1. hydroxylated monoclinic HfO2(-111), with 2.3 terminal OH and 2.3 bridging OH per nm², bis(ethylcyclopentadienyl)ruthenium adsorbed on a full inhibitor layer of (dimethylamino)trimethylsilane (bound by SiMe3(NMe2) + H* → SiC3H9* + C2H7N; 3.1 per nm²), 1.31 nm² cell, gas at 10 Pa: transition-state theory on r2SCAN+rVV10 (remark: not checked against measurements; crowded by its periodic images; with estimated vibrations) lg θeq for molecular adsorption at 250 °C, with no reactions considered -8.9
2. bare (100) face of TiN, tricarbonyl(trimethylenemethane)ruthenium adsorbed on a full inhibitor layer of butylsilane (bound by SiH3(nBu) → SiC4H11* + ½ H2; 5.6 per nm²), 1.78 nm² cell, gas at 10 Pa: transition-state theory on rev-vdW-DF2//r2SCAN+rVV10 (remark: not checked against measurements; its electronic state is in doubt; with estimated vibrations) lg θeq for molecular adsorption at 250 °C, with no reactions considered -12.0